Calculated properties

* Ru-Ni-Al compound RuNiAl6 (P-6m2), neutral Ni antisite on the Al site (next to 7 Al, 1 Ni and 3 Ru), 32-site supercell, all Δμ = 0 relative to the elemental phases: LDA defect formation energy -1.04 eV
* ordered Ta0.5Nb0.5N (P-6m2), neutral Ta antisite on the Nb site, 36-site supercell, all Δμ = 0 relative to the elemental phases: PBE defect formation energy 0.02 eV
* GaLiSiO4 (C2/m), neutral vacant Li site, 28-site supercell, all Δμ = 0 relative to the elemental phases: r2SCAN defect formation energy 5.64 eV
* InGa2N3 (Cm), neutral Cu interstitial, 24-atom cell, from the pure elements: r2SCAN (remark: doubtful: it includes the strain energy of another functional's geometry) defect formation energy 4.51 eV
* lithium carbide LiC (Immm), neutral Li antisite on the C site, 32-atom host supercell, C-rich regime: SevenNet-0+D3(BJ) (machine-learned potential) defect formation energy 3.29 eV
* tungsten oxide WO3 (Pm-3m), neutral H interstitial defect, 32-atom host supercell, W-rich regime: PBEsol (remark: doubtful) defect formation energy 2.35 eV
* tantalum tungsten carbide TaWC (P3m1), neutral vacant Ta site, 27-site supercell, all Δμ = 0 relative to the elemental phases: MS2 (remark: doubtful: it includes the strain energy of another functional's geometry) defect formation energy 4.64 eV
* Ba3Sr2Ta2Nb2O15 (P3m1), neutral Nb interstitial, 24-atom cell, from the pure elements: r2SCAN (remark: doubtful: it includes the strain energy of another functional's geometry) defect formation energy 2.61 eV
* Au-Ag compound AuAg7 (Pmm2), neutral vacant Au site, 32-atom host supercell, Ag-rich regime: PET-OMat-S (machine-learned potential) defect formation energy 0.69 eV
* Zr2CN (P-3m1), neutral vacant Zr site (next to 3 C and 3 N), 36-site supercell, all Δμ = 0 relative to the elemental phases: MACE-MPA-0 (machine-learned potential) defect formation energy 5.62 eV
* Ru-Rh-Ni-Al compound Ru2RhNiAl4 (R-3m), neutral Ru antisite on the Rh site, 32-site supercell, all Δμ = 0 relative to the elemental phases: PET-OMat-S (machine-learned potential) defect formation energy 0.81 eV
* Si5C4Ge (Cm), neutral C vacancy (site 4 of 4), 30-atom cell, from the pure elements: r2SCAN defect formation energy 1.35 eV
* titanium platinum selenide TiPt2Se6 (P-3m1), neutral vacant Pt site, 36-site supercell, all Δμ = 0 relative to the elemental phases: optB88-vdW (remark: doubtful: it includes the strain energy of another functional's geometry) defect formation energy 2.73 eV
* alpha-Ta2C (P-3m1), neutral H interstitial, 27-atom cell, Ta-rich: PBEsol defect formation energy -0.44 eV
* strontium niobium titanium oxide Sr3Nb2TiO9 (P-3m1), neutral vacant Sr site (site 1 of 2), 30-site supercell, all Δμ = 0 relative to the elemental phases: PBE (remark: doubtful: it includes the strain energy of another functional's geometry) defect formation energy 2.78 eV
* SnSiGe2 (R3m), neutral Ge-on-Si antisite (site 1 of 2), 32-atom cell, from the pure elements: LDA defect formation energy -0.11 eV
* In2Ge2O7 (Fd-3m), neutral O vacancy (4-fold site), 44-atom cell, from the pure elements: SevenNet-l3i5 (machine-learned potential) defect formation energy 4.35 eV
* Si (P-1), neutral Si vacancy (site 1 of 4), 32-site supercell, all Δμ = 0 relative to the elemental phases: PBE (remark: doubtful: it includes the strain energy of another functional's geometry) defect formation energy 2.52 eV
* ordered Si0.75Ge0.25O2 (C2), neutral Li interstitial defect, 24-site supercell, all Δμ = 0 relative to the elemental phases: MACE-MPA-0 (machine-learned potential) defect formation energy -0.98 eV
* Zr2HfGeO8 (Pm), neutral Li interstitial defect, 24-site supercell, all Δμ = 0 relative to the elemental phases: PBEsol defect formation energy -0.47 eV
* Pd-Au-Ag compound PdAuAg2 (Pmm2), neutral vacant Ag site (next to 6 Ag, 4 Au and 2 Pd), 32-site supercell, all Δμ = 0 relative to the elemental phases: PBEsol defect formation energy 0.90 eV
* HfPtS2Se2 (Pm), neutral S vacancy (next to 1 Hf and 2 Pt), 24-atom cell, from the pure elements: LDA (remark: doubtful: it includes the strain energy of another functional's geometry) defect formation energy 2.23 eV
* In6P4SbAs (C222), neutral In vacancy (next to 1 As, 2 P and 1 Sb), 24-atom cell, from the pure elements: r2SCAN defect formation energy 3.10 eV
* InScSi2O7 (C2), neutral native Si interstitial, 33-site supercell, all Δμ = 0 relative to the elemental phases: PBE defect formation energy 3.15 eV
* ordered Cd0.5Hg0.5Se0.5Te0.5 (P3m1), neutral vacant Hg site, 36-site supercell, all Δμ = 0 relative to the elemental phases: PET-MAD-S 1.6 (machine-learned potential) defect formation energy 1.79 eV
* cadmium arsenide CdAs2 (I4122), neutral native As interstitial, 24-atom host supercell, As-rich regime: r2SCAN defect formation energy 1.91 eV
* ordered HfSn0.5Si0.5O4 (I-4m2), neutral Sn antisite on the Hf site (4-fold site), 48-site supercell, all Δμ = 0 relative to the elemental phases: r2SCAN (remark: doubtful: it includes the strain energy of another functional's geometry) defect formation energy 6.29 eV
* tetragonal WSi2 (I4/mmm), neutral O interstitial, under +1% of biaxial strain in the (001) plane, 27-atom cell, W-rich: r2SCAN (remark: doubtful: it includes the strain energy of another functional's geometry) defect formation energy 1.35 eV
* Ag (Fm-3m), neutral Ag vacancy, 27-atom cell, from the pure elements: PBEsol (remark: doubtful) defect formation energy 0.86 eV; vs experimental value: Ag (fcc, Fm-3m): vacancy formation energy 1.1 eV
* Ge2Si3C3Sn2 (Cm), neutral vacant Sn site (4-fold site), 30-site supercell, all Δμ = 0 relative to the elemental phases: PBE (remark: doubtful: it includes the strain energy of another functional's geometry) defect formation energy 5.01 eV
* PbSi4C5 (R3m), neutral Pb antisite on the Si site (site 4 of 4), 30-site supercell, all Δμ = 0 relative to the elemental phases: PET-OMat-S+D3(BJ) (machine-learned potential) defect formation energy 3.95 eV
* In3PAs2 (P3m1), neutral P-on-As antisite (site 1 of 2), 24-atom cell, from the pure elements: PBE (remark: doubtful) defect formation energy 0.01 eV